1. the aqueous cleavage of the Si-N bond of Si(NHSiH3)(NH2)2-NHSiH3 (a cluster model of silicon nitride) by F⁻ with NH4⁺, 3 further explicit waters, etchant at 1 mol/L, its parts already together, associative path: ωB97M-V/C-PCM//B3LYP-D4 (remark: this method missed its lab check) Gibbs energy of the product complex relative to the separated reactants (25 °C) -37.8 kJ/mol
2. Ge–Ge bond cleavage in Ge(GeH$_{3}$)$_{3}$-GeH$_{3}$ (Ge cluster model) by H2O, assisted by H$_{3}$PO$_{4}$, in aqueous solution, direct reaction in 1 M etchant without forming an adduct, 3 extra explicit solvent waters: ωB97M-V/SMD//B3LYP-D4 (remark: this method missed its lab check; a structure keeps a stray imaginary mode) Gibbs energy of the product complex relative to the separated reactants (25 °C) 58.2 kJ/mol
3. the aqueous cleavage of the Zr-O bond of Zr(OH)3-OZr(OH)3 (a cluster model of ZrO2) by HF, 2 further explicit waters, etchant at 1 mol/L, a path on which the metal first binds the new group: ωB97M-V/C-PCM//B3LYP-D4 (remark: this method missed its lab check; includes the metal's uptake of water; the metal may hold too few waters; forms with a further bridge, which can be much lower, were left out) Gibbs energy of the product complex relative to the separated reactants (25 °C) -76.6 kJ/mol
4. the aqueous cleavage of the Si-N bond of Si(NH2)(OH)2-NHSiH3 (a cluster model of silicon nitride) by OH⁻ with N(CH3)4⁺, 3 further explicit waters, etchant at 1 mol/L, its parts already together, associative path: ωB97M-V/C-PCM//B3LYP-D4 (remark: this method missed its lab check) Gibbs energy of the product complex relative to the separated reactants (25 °C) -38.1 kJ/mol
5. breaking of the Si-Ge bond in a cluster model of SiGe, Si(GeH$_{3}$)(OH)$_{2}$-GeH$_{3}$, on reaction with HF$_{2}$⁻ in the aqueous phase, 2 additional explicit water molecules, 1 M etchant, associative mechanism: PBE0-D3(BJ)/SMD//B3LYP-D4 (remark: this method missed its lab check) Gibbs energy of the product complex relative to the separated reactants (25 °C) -79.0 kJ/mol
6. aqueous cleavage of the Si-Si bond of SiH(OSiH3)2-SiH3 (a cluster model of silicon's native oxide) by F⁻ with NH4⁺, 3 additional explicit water molecules, 1 M preassociated etchant, associative pathway: ωB97M-V/C-PCM//B3LYP-D4 (remark: this method missed its lab check) Gibbs energy of the product complex relative to the separated reactants (25 °C) -94.7 kJ/mol
7. aqueous cleavage of the Si-H bond of Si-H at a corner of a ten-atom cage cut from silicon and capped with H, as on a (111) face (a cluster model of silicon) by NH2O⁻, 3 additional explicit water molecules, 1 M etchant, associative mechanism: ωB97M-V/C-PCM//B3LYP-D4 (remark: this method missed its lab check) Gibbs energy of the product complex relative to the separated reactants (25 °C) 2.4 kJ/mol
8. the aqueous cleavage of the Si-Ge bond of SiH3-GeH3 (a cluster model of SiGe) by F⁻ with NH4⁺, 3 further explicit waters, etchant at 1 mol/L, its parts already together, associative path: ωB97M-V/C-PCM//B3LYP-D4 (remark: this method missed its lab check) Gibbs energy of the product complex relative to the separated reactants (25 °C) -23.6 kJ/mol